First-principles data

| compound | system | theory | valence band maximum below the vacuum level [eV] |
|---|---|---|---|
| VS$_{2}$ | 2D slab, +1% in-plane biaxial strain | DFT (r2SCAN) | 6.29 |